First-principles data

vdW-DF-cx predicts that CdSiP2 chalcopyrite (uniaxial strain ε = -1.6% along [110]) has a calculated band gap of 1.38 eV. As measured, unstrained CdSiP2 (chalcopyrite, I-42d) has a band gap of 2.2 eV (0 K).